Computed values

formula; symmetry; functional; result
potassium lithium fluoride (K₂LiF₄); C2/m; DFT-r2SCAN; "nearest neighbours (Li–F) 1.94 Å; nearest neighbours (K–F) 2.66 Å"
SrMg5Ir2; Immm; DFT-r2SCAN; "electrons per atom (filled shells, Ir 5d) 8.9; band centre from the Fermi level (filled shells, Ir 5d) -2.09 eV"